Computed values

When an O atom (bonded to 1 In, 1 Ga and 2 Zn; 2.83 Å from the defect) at interstitial H (charge -1; as a hydroxyl; nearest metals Ga at 2.5 Å, In at 2.6 Å, In at 2.8 Å, In at 2.8 Å and In at 3.1 Å) in low-density non-crystalline InGaZnO4 (mass density 5.24 g/cm³) is calculated with LAK on r²SCAN geometries (remark: such values missed their lab check; a learned potential made the glass; metals trap two of the electrons, and in HSE06 such forms are almost never as stable as charge +1), the ¹⁷O C_Q is 2.98 MHz.